Computed values

BN (F-43m), C on N's site next to O on N's site, charge +1, spin 1/2, about C1 symmetry, nucleus: B with 3 N at 1.56 to 1.59 Å and 1 C at 1.57 Å, 1.57 Å from the atom with the most spin by r²SCAN on HSE06 geometries => boron-11 quadrupole coupling constant (QCC) -1.28 MHz, integrated spin magnetization in the atom's Voronoi volume 0.001 electrons